Task: estimate the r²SCAN+rVV10 result for Ag2InCl5 (space group Cm).
Answer: m* of holes at 4° from the a-axis 1.2 m₀, b-axis hole effective mass 2.4 m₀ and effective mass of holes at 4° to the ab-plane normal 19 m₀

Task: estimate the r2SCAN result for open-framework Si (Si24) (space group Cmcm, #63).
Answer: hole effective mass along the a axis 0.14 m₀, b-axis hole effective mass 0.43 m₀ and hole effective mass along c 1.9 m₀
As measured, Si (Fd-3m) has a hole mass of 0.537 m_e. As measured, Si (diamond, Fd-3m) has a hole mass of 0.52 m_e (300 K).

Task: estimate the r²SCAN+rVV10 result for C15H14BrNO3 (space group P-1).
Answer: effective mass of holes at 5° to the ab-plane normal 5.5 m₀ and m* of holes at 7° from the a-axis 38 m₀

Q: What does r2SCAN give for CaPa2MoO8 (space group Cmmm, #65)?
A: The hole effective mass along the a axis is 2.0 m₀ and the b-axis hole effective mass is 2.2 m₀.

Task: estimate the r2SCAN result for KYP2S6 (space group P-1, #2).
Answer: mh* at 11° from [11−1] 1.1 m₀, mh* at 13° from [111] 1.7 m₀ and mh* at 15° from [1−10] 5.7 m₀

Task: estimate the r2SCAN result for Bi2ZnF8 (space group C2/m, #12).
Answer: b-axis hole effective mass 1.5 m₀, effective mass of holes at 9° to the c-axis 1.5 m₀ and valence-band hole effective mass at an angle of 9° to the reciprocal axis a* 2.4 m₀

Q: What does r2SCAN give for NaLi2TcO4 (space group I-42m)?
A: The m* of holes parallel to the (001) plane is 10 m₀ and the hole effective mass along c is 5.2 m₀.

Q: What does r2SCAN give for La6Ge2VS14 (space group P3, #143)?
A: The hole effective mass along c is 28 m₀.